1. trigonal Te, [1-100] axis strained uniaxially by -2%: r2SCAN+D4 strain energy 0.762 meV atom⁻¹, σ_uniaxial (tensile > 0) -0.352 GPa
2. trigonal Al₆N₅P (P3m1, trigonal), (0001) plane strained biaxially by +1%: PET-MAD-S 1.6 (machine-learned potential) strain energy 2.285 meV atom⁻¹, average in-plane stress (σ_xx + σ_yy)/2 (tensile > 0) 3.065 GPa
3. orthorhombic Ru₃Rh₂NiAl₆ (Immm, orthorhombic), sheared by +1.5% between the [001] and [100] axes: SevenNet-l3i5 (machine-learned potential) strain energy 0.586 meV atom⁻¹, shear stress 0.941 GPa
4. tetragonal BaMnPAs (I4/mmm, tetragonal), under biaxial strain of +1.6% in the (110) plane, other dimensions fixed: PET-OMat-S (machine-learned potential) strain energy 5.857 meV atom⁻¹, average in-plane stress (σ_xx + σ_yy)/2 (tensile > 0) 2.498 GPa
5. cubic ordered Ta₃Sn₀.₅Ge₀.₅ (Pm-3, cubic), (001) plane strained biaxially by +0.5%: PET-OMat-S (machine-learned potential) strain energy 0.629 meV atom⁻¹, average in-plane stress (σ_xx + σ_yy)/2 (tensile > 0) 1.092 GPa
6. Cr3PtN (Pm-3m), +3.6% biaxial strain in the (111) plane: MACE-MPA-0 (machine-learned potential) strain energy 22.97 meV atom⁻¹, average in-plane stress (σ_xx + σ_yy)/2 (tensile > 0) 8.707 GPa
7. monoclinic Mg₅ZnS₆ (C2/m, monoclinic), [100] axis strained uniaxially by -2%: SevenNet-0 (machine-learned potential) strain energy 2.307 meV atom⁻¹, σ_uniaxial (tensile > 0) -2.112 GPa
8. tetragonal ordered HgSe₀.₅Te₀.₅ (P-4m2, tetragonal), sheared by +5.4% between the [110] and [001] axes: PBE strain energy 5.425 meV atom⁻¹, shear stress 0.970 GPa
9. ZrPtS4 (P2/m), +1% uniaxial strain along [001]: MACE-MPA-0+D3(BJ) (machine-learned potential) strain energy 0.473 meV atom⁻¹, σ_uniaxial (tensile > 0) 0.731 GPa
10. elpasolite Cs₂LiYCl₆, [001] axis strained uniaxially by -0.8%: PET-OMat-S (machine-learned potential) strain energy 0.072 meV atom⁻¹, σ_uniaxial (tensile > 0) -0.104 GPa
11. tetragonal CuSnO₂ (P4mm, tetragonal), (001) plane strained biaxially by +1.5%: rev-vdW-DF2 strain energy 4.463 meV atom⁻¹, average in-plane stress (σ_xx + σ_yy)/2 (tensile > 0) 2.960 GPa
12. cuprite Cu₂O, under biaxial strain of +1.5% in the (001) plane, other dimensions fixed: PBEsol strain energy 4.172 meV atom⁻¹, average in-plane stress (σ_xx + σ_yy)/2 (tensile > 0) 3.714 GPa
13. Co2CS (Pmn21), -1.5% biaxial strain in the (010) plane, other dimensions held: SevenNet-l3i5 (machine-learned potential) (remark: doubtful: it relaxed to a cell whose proportions differ from the given one's by over 8%) strain energy 4.590 meV atom⁻¹, average in-plane stress (σ_xx + σ_yy)/2 (tensile > 0) -4.554 GPa
14. naquite (FeSi), [111] axis strained uniaxially by +1.6%: r2SCAN strain energy 3.502 meV atom⁻¹, σ_uniaxial (tensile > 0) 6.617 GPa
15. cubic ordered PbTe₀.₇₅Se₀.₂₅ (Pm-3m, cubic), [110] axis strained uniaxially by +1%: GFN1-xTB (tight binding) strain energy 0.463 meV atom⁻¹, σ_uniaxial (tensile > 0) 0.539 GPa
16. orthorhombic Ag₂CuSn (Pmn2₁, orthorhombic), sheared by +6.75% between the [001] and [100] axes: PET-OMAD-S (machine-learned potential) strain energy 7.840 meV atom⁻¹, shear stress 2.216 GPa